DFT results

Q: What does PBEsol on rescaled r²SCAN geometries give for P at a vacancy trap on the Sc sublattice of Al3Sc [Pm-3m, No. 221] (remark: not checked against measurements)?
A: The log₁₀ c_v for 50% P trapping at 100 °C (c_v in vacancies per host atom) is -22.8, the log₁₀ c_v for 50% P trapping at 400 °C (c_v in vacancies per host atom) is -13.0 and the log₁₀ c_v for 50% P trapping at 800 °C (c_v in vacancies per host atom) is -8.4.